When P63/mmc Mg(0001) on Fm-3m Co2FeAl(111) is calculated with r2SCAN+rVV10, the ideal work of separation (W_sep) is 2.79 J m⁻², the shortest interfacial contact distance is 2.53 Å and the interfacial contact potential is -0.204 eV.
When P-6m2 LiPd(10-11) on Pmc21 AlGaN2(100) [wurtzite (11-20)], fit 3 is calculated with r2SCAN+rVV10 (remark: this method failed a lab check: work of separation), the ideal work of separation (W_sep) is 1.88 J m⁻².
We ran r2SCAN+rVV10 on a Co₂FeAl (110) (Fm3̄m)/ZnF₂ (100) (P4₂/mnm) junction (remark: this method failed a lab check: work of separation) and found that its ideal work of separation (W_sep) is 0.911 J m⁻².
When the W (110)/HfO₂ (001) (baddeleyite type) interface is calculated with r2SCAN+rVV10 (remark: this method failed a lab check: a work of adhesion's change between two substrates), the separation work is 2.19 J m⁻², the adhesion energy Wad (capped at twice the metal's surface energy) is 2.19 J m⁻² and the Young's contact angle is 116 deg.
We ran r2SCAN+rVV10 on a ZrRu (100) (Pm3̄m)/BaS (100) (Fm3̄m) junction (remark: this method failed a lab check: work of separation) and found that its ideal work of separation (W_sep) is 1.52 J m⁻².
When a BeO (101̄0) (P6₃mc)/KMgF₃ (100) (Pm3̄m) junction is calculated with r2SCAN+rVV10, the ideal work of separation (W_sep) is 0.835 J m⁻², the shortest interfacial contact distance is 1.61 Å and the potential step due to the interface dipole is 0.945 eV.
When a RbBr (100) (Fm3̄m)/K₃P (0001) (P6₃/mmc) junction is calculated with r2SCAN+rVV10, the ideal work of separation (W_sep) is 0.245 J m⁻², the shortest interfacial contact distance is 3.16 Å and the potential step due to the interface dipole is -0.110 eV.
When Fm-3m Pd(100) on Pm-3m ScPt3(100), fit 2 is calculated with r2SCAN+rVV10, the ideal work of separation (W_sep) is 4.89 J m⁻², the shortest interfacial contact distance is 2.76 Å and the interfacial contact potential is 0.507 eV.